W(110) (clean surface), surface W atom (bonded to 10 W, and to N of the adsorbate; 0.1 Å above the adsorbate-free surface's top heavy atom; one of 2 alike) beside intact adsorbed SiMe2(NMe2)2, adsorbed at a surface density of 0.88 × 10¹⁴ per cm²
functional: r2SCAN ΔSCF on r2SCAN+rVV10 geometries
remark: its lab check passed, but had no case like this; at best metastable, as a reacted form is lower
W 4f7/2 XPS peak position on a Fermi-referenced binding-energy scale calibrated with one measured line: 31.26 eV
W 4f7/2 CLS relative to the substrate component: -0.13 eV
initial-state term of ΔEB(W 4f7/2) relative to the substrate line: 0.06 eV
final-state component of the W 4f7/2 CLS (referenced to the substrate line): -0.19 eV